Calculated properties

SiO2(101) (α-cristobalite, 4.9 single silanols/nm²), band of the symmetric C-H stretch of CH2 bonded to two C (one mode per cell) at the reacting site after the step Ru(chd)(CO)3 → Ru(chd)(CO)2* + CO (chd = 1,3-cyclohexadiene), in-plane cell area of 1.6 nm² by rev-vdW-DF2 (remark: not checked against measurements; the product may have lower forms) => infrared intensity (per cell, field normal to the surface) 33 km/mol